Q: What does self-consistent phonons (a learned potential corrected by r2SCAN+rVV10, on DFT's structure as the potential relaxed it when warm) give for ordered CdSe0.2S0.8 (space group R3m)?
A: The SCPH stabilisation temperature with a machine-learned force field corrected to the r2SCAN level is 0.0 K, the anharmonicity measure σ^A at room temperature without zero-point motion (SCPH, r2SCAN-corrected potential) is 0.27, the static ω of the softest cell-doubling phonon (T = 300 K, SCPH, r²SCAN-corrected ML potential) is 15 cm-1, the static ω(Γ) of the lowest optical branch at room temperature (SCPH, ML potential corrected to r2SCAN) is 24 cm-1, the lowest optical phonon frequency at q = 0 in the static limit, if the mode is polar, at room temperature from SCPH with a machine-learned potential corrected to r2SCAN is 24 cm-1 and the lowest static mode wavenumber in the superlattice at room temperature from SCPH using an r2SCAN-corrected machine-learned force field is 15 cm-1.

Q: What does HSE06 give for orthorhombic ZnSiN2 (space group Pna21)?
A: The κL along a at room temperature (HSE06, BTE) is 51.24 W/(m·K), the lattice thermal conductivity κb at room temperature from HSE06 BTE calculations is 52.09 W/(m·K), the κL along c at room temperature (HSE06, phonon BTE) is 61.07 W/(m·K), the phonon mean free path at 50% cumulative lattice thermal conductivity at room temperature (BTE, HSE06) is 693.7 nm, the κL,avg (300 K, isotopically pure, BTE, HSE06) is 56.67 W/(m·K) and the 4ph share of the total scattering rate of heat-carrying phonons at room temperature (HSE06 phonon BTE) is 3.4 %.